DFT results

| formula | system | theory | remark | result |
|---|---|---|---|---|
| nitrogen replacing one silicon atom in the topmost atomic plane of the cobalt/silicon-terminated (100) surface of CoSi | N relaxes off the site | BEEF-vdW on rescaled rev-vdW-DF2 geometries | the same calculation in rev-vdW-DF2 missed its lab check on pure metals; the clean slab may be magnetic | substitution energy (N taken from gaseous NH3 minus 3/2 H2, Si returned to solid Si) 2.82 eV |
| Pt_Si defect 1.4 Å beneath the Si-terminated MnP-type RhSi(011) surface | axes b < a < c, Pt relaxes off the site | RPBE on rescaled rev-vdW-DF2 geometries | the same calculation in rev-vdW-DF2 missed its lab check on pure metals | substitution energy (Pt taken from solid Pt, Si returned to solid Si) 2.17 eV; segregation energy (from the like site 4.2 Å deep, negative if this site is favored) -0.73 eV |
| Ge in place of one Si atom 0.5 Å below the Si/Ti-terminated C54-TiSi2(131) surface | axes a < b < c | rev-vdW-DF2 | this method missed its lab check on pure metals; run without spin, though it may be magnetic | substitution energy (Ge taken from solid Ge, Si returned to solid Si) 0.03 eV; segregation energy (from the like site 4.6 Å deep, negative if this site is favored) -0.25 eV |
| Pt in place of one Ru atom 1.3 Å below the Al-terminated RuAl(100) surface | - | r2SCAN+rVV10 on rescaled rev-vdW-DF2 geometries | the same calculation in rev-vdW-DF2 missed its lab check on pure metals | substitution energy (Pt taken from solid Pt, Ru returned to solid Ru) -0.97 eV; segregation energy (from the like site 4.3 Å deep, negative if this site is favored) 0.54 eV |